DFT results

- adsorbate-free Ni(111) surface, ordered monolayer of the carboxylic acid C13H26O2 (R-COOH → RCOO* + ½ H2, R = dodecyl), grafting density 5.5 molecules/nm², 2 per simulation cell: r²SCAN+rVV10 on rev-vdW-DF2 geometries (remark: not checked against measurements; uncertain by about 0.2 μB) spin moment of the ferromagnetic slab after coating minus that before 0.0 μB per molecule
- adsorbate-free Co(0001) surface, ordered monolayer of the thiol C18H38S (R-SH → RS* + ½ H2, R = octadecyl), grafting density 5.44 molecules/nm², 2 per simulation cell: BEEF-vdW on rev-vdW-DF2 geometries (remark: not checked against measurements; uncertain by about 0.2 μB) spin moment of the ferromagnetic slab after coating minus that before -0.4 μB per molecule